DFT results

Compound	System	Method	Remark	Core-level S 2p3/2 binding-energy shift (relative to S bonded to 3 O and C in gaseous MeSO3H, after adding the adsorbate-free surface's work function) [eV]	Initial-state part of the S 2p3/2 shift (relative to S bonded to 3 O and C in gaseous MeSO3H, after adding the adsorbate-free surface's work function) [eV]	Final-state (screening) part of the S 2p3/2 shift (relative to S bonded to 3 O and C in gaseous MeSO3H, after adding the adsorbate-free surface's work function) [eV]
pristine ruthenium (0001) substrate	S atom (in CH3O2S; bonded to 2 O and C, and to Ru of the surface) of reacted MeSO3H (split into CH3O2S (on Ru) and OH (on Ru)), adsorption density 0.99 nm⁻²	r2SCAN ΔSCF on r2SCAN+rVV10 geometries	not checked against measurements; other products may be lower	-3.56	-0.28	-3.28